Computed values

When Ar solute at the Σ5(310)[001] STGB in bcc Mo (1 solute atom per 0.78 nm²) is calculated with PBEsol (remark: the same calculation in r2SCAN missed its lab check), the solute segregation energy to the lowest-energy site from a substitutional site in bulk Mo (negative if bound) is -1.50 eV.